Calculated properties

formula; symmetry; system; method; remark; result
CsNaSeF6; P312; +1% biaxial strain in the (0001) plane; GGA-PBEsol; -; volume per atom 20.4 Å3/atom
triclinic Pd1 S4 Se1 Sn2 Te1; P1, triclinic; -; DFT-LDA; -; calculated bandgap 0.40 eV
orthorhombic As1 Bi2 Mg4 O12 P1; Amm2, orthorhombic; -; r²SCAN; doubtful: the cell and its end members may not have kept one structure; energy of mixing ΔE_mix (reference states: Mg2BiPO6 and Mg2BiAsO6, both in space group Cmcm) 3.201 meV/atom
tetragonal Ga1 In1 Sb2; P-4m2, tetragonal; superlattice, 3/3 stacking; GGA-PBEsol; -; volume per atom 31.6 Å3/atom
LuSc2InN4; I4/mmm; -; PET-OMAD-S (machine-learned potential); -; ΔHf -1.36 eV per atom
RbCrTeS; Cm; -; SCAN; -; maximum local spin moment 3.175 μ_B
rhombohedral Be1 Cd1 Se4 Zn2; R3m, rhombohedral; -; GGA-PBEsol; -; ΔHf -0.62 eV per atom
monoclinic O4 Pb1 Si1; P2/c, monoclinic; -; rVV10; doubtful: it includes the strain energy of another functional's geometry; ΔHf -1.78 eV per atom
tetragonal Si7 Sn3; I-4m2, tetragonal; [110] axis strained by +3%, remaining dimensions unchanged; GFN1-xTB (tight binding); -; "total energy per atom referenced to zero strain 6.571 meV/atom; uniaxial stress (tension positive) 2.803 GPa"
monoclinic Rh1 S2 Te1; C2/m, monoclinic; (001)-plane biaxial strain: +2.4%; HISS; without LO-TO splitting; highest phonon wavenumber at q = 0 (without LO–TO splitting) 378 cm-1
tetragonal Ag1 Ir7; P4/mmm, tetragonal; (110)-plane biaxial strain: -1.5%; HSE; without LO-TO splitting; highest phonon wavenumber at q = 0 (without LO–TO splitting) 224 cm-1
Ta2Ti3N5; P-6m2; on the lattice of Ta2W3N5; HSE; -; net magnetic moment μ 0.30 μ_B/atom